Compound, Space group, Method, Result
ordered Cd0.2Zn0.8Te, "R3m, No. 160", r2SCAN+rVV10, ρ 5.70 g/cm^3; formation energy ΔEcp relative to the most competing phases 12 meV/atom; crystal binding energy relative to isolated atoms 2.56 eV atom⁻¹
DyNaO2, "Fd-3m, No. 227", r2SCAN+rVV10, average volume per atom 14 Å³ per atom
BiAl4Mn5, "P4/nmm, No. 129", r2SCAN meta-GGA, average volume per atom 16 Å³ per atom
Li2GeSe3, "P21/c, No. 14", HSE06 hybrid DFT, calculated Eg (direct) 2.65 eV; calculated E_gap with SO coupling 2.39 eV
Nb5As6, "P63/mmc, No. 194", r2SCAN meta-GGA, ΔHf -0.6 eV atom⁻¹
scandium aluminate (ScAlO3), "Pnma, No. 62", r2SCAN meta-GGA, calculated band gap 5.0 eV
(0001) WFeN2 surface, "P63/mmc, No. 194", r2SCAN meta-GGA, γ_surf 2.2 J/m2
(111) Ni2Co5 surface, "C2/m, No. 12", r2SCAN meta-GGA, electron work function 4.5 eV